Computed values

Crystal; Space group; Functional; Remark; Density [g/cm³]; expt.
Ca6BiSb3; Cmc21; r2SCAN+rVV10; -; 3.78; -
MoZr3; No. 123; r2SCAN; elastically unstable; 7.33; -
LaZnBi2; I4/mmm; r2SCAN+rVV10; elastically unstable; 9.31; -
AgLaSrSe3; No. 63; r2SCAN+rVV10; elastically unstable; 5.81; -
empressite (AgTe); -; r2SCAN+rVV10; -; 7.56; density = 7.51 g/cm³ (empressite, 298 K, specific gravity)
CoCuSr2N2; No. 47; r2SCAN; -; 5.27; -
PdRhZrMg; No. 216; r2SCAN; -; 8.06; -
ordered AuBSe0.5S1.5; No. 5; r2SCAN; -; 7.33; -